Crystal & Symmetry & System & Functional & Calculated energy gap [eV] \\
\hline
tetragonal Au$_{2}$Ag(001) surface & I4/mmm, no. 139 & 12.3 Å film & HSE & 0.00 \\
rhombohedral ordered Zr$_{0.75}$Ti$_{0.25}$S$_{2}$ & R-3m, no. 166 & - & evGW0@r2SCAN & 1.75 \\
monoclinic ordered SrCuSi$_{0.5}$Ge$_{1.5}$ & Pm, no. 6 & - & HSE & 0.00 \\
cubic MoZn$_{3}$(111) surface & Pm-3m, no. 221 & 4.4 Å film & HSE & 0.00 \\